Computed values

When a bilayer of H-WSeTe (Se-W-Te from the bottom) in AbA AcA stacking (stacking order: bottom → top, anions: uppercase) is calculated with DFT-LDA (remark: not checked against measurements), the energy relative to AbA BaB stacking is 88.37 meV per unit cell, the interlayer spacing between the facing atomic planes is 3.917 Å and the electrostatic potential step (vacuum above minus below) is 1267.9 mV.